Calculated properties

The reaction HfCl4 → HfCl3* + Cl* (dissociative adsorption) on GaAs(110) surface, no adsorbates or surface termination groups (1.35 nm² cell) was studied in RPBE//r2SCAN+rVV10 (remark: r2SCAN+rVV10 missed its lab check on barriers), where its activation barrier (from the adsorbed state) equals 0.34 eV, its transition-state energy (relative to the separated reactants) equals 0.54 eV, its reverse barrier (from an intermediate) equals 0.04 eV and its overall barrier (largest rise from any state to a later one) equals 0.63 eV.
The reaction MoOCl4 → MoCl4* + O* at a full inhibitor layer of acetylacetone (enol) (bound by Hacac → C5H7O2* + ½ H2; 3.3 per nm²) on bare Mo(110) slab (1.54 nm² cell) was studied in optB88-vdW//r2SCAN+rVV10 (remark: not checked against measurements; from a constrained structure, not a true saddle; the adsorbed precursor is ionized, so this holds only at about one per cell; the inhibitors move aside, over an unknown barrier), where its activation barrier (from the adsorbed state) equals 1.48 eV.